First-principles data

crystal; system; functional; remark; non-dissociative adsorption energy (negative if bound) [eV]
non-crystalline SiO2 with 4.1 surface OH groups per square nanometer; "methoxo(methyl)bis(methylcyclopentadienyl)hafnium adsorbed on a full inhibitor layer of (dimethylamino)trimethylsilane (bound by SiMe3(NMe2) + H* → SiC3H9* + C2H7N; 2.8 per nm²), less one molecule per cell,, 1.45 nm² cell"; rev-vdW-DF2//r2SCAN+rVV10; "not checked against measurements; one patch of a glass that a learned potential made; the slab has a lower form"; -0.86
amorphous Al2O3 with 7.2 OH per nm²; "WCl5 adsorbed on a full inhibitor layer of acetylacetone (enol) (bound by Hacac + OH* → C5H7O2* + H2O; 3.6 per nm²), 1.11 nm² cell"; rev-vdW-DF2//r2SCAN+rVV10; "not checked against measurements; one patch of a glass that a learned potential made; the slab has a lower form"; -0.67